Simulation summary

Crystal  Case  Functional  Remark  Stable charge state across the band gap of monolayer WSe2 [e]
O vacancy near the interface of amorphous HfO2 on monolayer WSe2  4.6 Å into the amorphous HfO2 from interface 1, at a site bonded to 4 Hf  HISS  one site in one model; shallow levels aren't counted; a lower structure may be missing  2